Formula  Symmetry  Functional  Result
C<sub>10</sub>H<sub>9</sub>ClO<sub>3</sub>  P-1, #2  r2SCAN+rVV10  average Bader volume per C atom 9.7 Å3; average Bader volume per H atom 5.0 Å3; average Bader volume per O atom 15.6 Å3; average Bader volume per Cl atom 31.2 Å3
RaHfSi<sub>3</sub>O<sub>9</sub>  P-6c2, #188  r²SCAN  average Bader volume per Ra atom 30.3 Å3; average Bader volume per Hf atom 9.8 Å3; average Bader volume per Si atom 2.8 Å3; average Bader volume per O atom 16.8 Å3